formula & space group & method & vertical energy spacing from the valence band edge to the next band below [eV] & smallest energy separation to the next band among states near the valence band maximum [eV] & energy of the lowest opposite-spin conduction state above the conduction band minimum [eV] & depth of the highest opposite-spin valence state below the valence band maximum [eV] \\
\hline
CuCl & Fm-3m & r2SCAN+rVV10 & 0.00 & 0.00 & 0.00 & 0.00 \\